DFT results

Hf$_3$Ta$_3$GeSi$_2$ (P$\bar{6}$2m); PBEsol; volume: 17.5 Å³/atom
PbTiGe2O7 (C2); HSE06+BSE; binding energy of the lowest direct exciton: 0.781 eV; energy of the lowest bright exciton: 3.148 eV; refractive index at 589 nm with excitons: 2.280
Zn$_{10}$Au$_3$PdMg$_2$ (Cm); N12; density of states within about 0.4 eV of the Fermi level: 0.286 states/eV per atom
Sn$_3$TiTeS$_7$ (Pm), on the lattice of ZrSn3TeS7; r2SCAN+D3(BJ); density of states within about 0.4 eV of the Fermi level: 0.149 states/eV per atom
AlAg$_6$Co (P4/mmm), +2.25% biaxial strain in the (001) plane; PBEsol; volume: 15.8 Å³/atom
Zn$_7$MgS$_5$Se$_3$ (P3m1); r2SCAN; lattice constant a: 3.901 Å; lattice constant c: 25.62 Å; density: 4.323 g/cm³; mean distance to the nearest neighbour: 2.367 Å
GaZnMn$_2$ (P4/mmm); PBEsol+DMFT; calculated band gap: 0.00 eV
InB3NP3 (Pm); GFN1-xTB (tight binding); volume: 13.5 Å³/atom
Rb4TeSSe4 (Cm), +0.8% biaxial strain in the (100) plane; PBEsol; volume: 33.4 Å³/atom
americium oxychloride (P4/nmm), +0.75% uniaxial strain along [110]; PBEsol+SOC; largest spin moment on one atom: 5.647 μB; largest orbital moment on one atom, in size: 1.506 μB
TaNb2Ni2Al7 (Cm), at 4 GPa; AM05; calculated band gap: 0.00 eV
Zr$_6$SiP$_2$ (P$\bar{6}$2m); r2SCAN+D3(BJ)+SOC; volume: 18.8 Å³/atom